First-principles data

* amorphous In-Ga-Zn-O (In:Ga:Zn = 1:3:2), In atom (bonded to 4 O; 2.91 Å from the defect) at interstitial H (charge -1; as H on metal; nearest metals Ga at 1.8 Å, Zn at 1.8 Å, Zn at 2.8 Å, In at 2.9 Å and Ga at 3.1 Å): r2SCAN meta-GGA (remark: not checked against measurements; a learned potential made the glass; usually not the lowest form at this charge; without the cell's charged background, about 0.2 eV higher per unit of positive charge; with the core hole its sign may differ) initial-state In 1s binding-energy shift (relative to its element's mean in the defect-free film) -0.01 eV, initial-state In 1s binding-energy shift (relative to the same atom without the defect) 0.02 eV
* amorphous In-Ga-Zn-O (In:Ga:Zn = 1:4:1), In atom (bonded to 5 O; 3.09 Å from the defect) at interstitial H (charge -1; as H on metal; nearest metals Ga at 1.6 Å, Zn at 1.8 Å, Ga at 2.8 Å, Ga at 2.9 Å and In at 3.1 Å): r2SCAN meta-GGA (remark: not checked against measurements; a learned potential made the glass; usually not the lowest form at this charge; includes a lasting rearrangement of the glass; without the cell's charged background, about 0.2 eV higher per unit of positive charge; with the core hole its sign may differ) initial-state In 1s binding-energy shift (relative to its element's mean in the defect-free film) -0.15 eV, initial-state In 1s binding-energy shift (relative to the same atom without the defect) -0.15 eV
* amorphous InGaO_x (In/Ga = 2/1), In atom (bonded to 5 O and 1 H; to 6 O without the defect; 2.08 Å from the defect) at an O vacancy holding two H (charge +2; as one H on metal and a hydroxyl; the missing O was bonded to 2 In and 1 Ga; nearest metals Ga at 1.9 Å, In at 2.2 Å, In at 2.2 Å, In at 3.4 Å and In at 3.7 Å): r2SCAN meta-GGA (remark: not checked against measurements; a learned potential made the glass; without the cell's charged background, about 0.2 eV higher per unit of positive charge; with the core hole its sign may differ) initial-state In 1s binding-energy shift (relative to its element's mean in the defect-free film) 0.64 eV, initial-state In 1s binding-energy shift (relative to the same atom without the defect) 0.57 eV
* amorphous In-Ga-Zn oxide (In:Ga:Zn = 3:2:1), In atom (bonded to 6 O; 3.88 Å from the defect) at an O vacancy with one H 2.3 Å away (charge -1; as H on metal; the missing O was bonded to 2 In and 2 Ga; the metals nearest to the vacant site are In at 1.8 Å, Ga at 2.2 Å, In at 2.4 Å, Ga at 2.4 Å and In at 2.8 Å): r2SCAN meta-GGA (remark: not checked against measurements; a learned potential made the glass; metals trap two of the electrons, and in HSE06 such forms are almost never as stable as charge +1; without the cell's charged background, about 0.2 eV higher per unit of positive charge; with the core hole its sign may differ) initial-state In 1s binding-energy shift (relative to its element's mean in the defect-free film) -0.10 eV, initial-state In 1s binding-energy shift (relative to the same atom without the defect) 0.22 eV